Calculated properties

α-cristobalite SiO2 (101) with silanol number αOH = 4.9 nm⁻² (single silanols), Sb atom (in C8H23OSb2Si2; bonded to O and Sb, and to O of the surface) of the adsorbed product of the step O-Sb(OEt)2* + Sb(SiMe3)3 → O-Sb(OEt)(Sb(SiMe3)2)* + SiMe3(OEt) (earlier: Sb(OEt)3 binds at O-H and loses OEt as EtOH), surface coverage 0.61 nm⁻²; r²SCAN ΔSCF on r²SCAN+rVV10 geometries (remark: its lab check passed, but had no case like this; its calibration, in a metal, may not carry over; the product may have lower forms; less sure, as electrons probably drifted into a level that the hole pulls down); binding energy Eb of the antimony 3d5/2 level with respect to the vacuum level of the surface without adsorbates (calibrated to one measured line): 535.48 eV